First-principles data

r2SCAN+rVV10 predicts that TiNi5 (Cmmm) has a volume of 11.0 Å³/atom.
PBEsol predicts that K2ZrTaO6 (Fm-3m) has a bulk modulus of 167 GPa.
rVV10 gives C6Al2Cl10N2S4 (P-1) (+1% uniaxial strain along [001]) a mean electron mass of 1.90 m_e.
LDA gives the Hf-Mn-Co-Pt compound HfMnCoPt (Pmmm) a lowest optical phonon at the zone centre (negative if imaginary) of 116.0 cm⁻¹.